With PBEsol+DMFT, we obtain for Ta6FeP2 [P-62m] (+1.12% shear strain between [1-100] and [11-20]) a largest persistent d-electron local moment in the paramagnet of 0.172 μB, a maximum equal-time d-shell moment of 1.732 μB and a quasiparticle mass enhancement factor m*/mb of 1.060. With MS2, we obtain for AuPb2Pt [Pmma, No. 51] a calculated band gap Eg of 0.00 eV.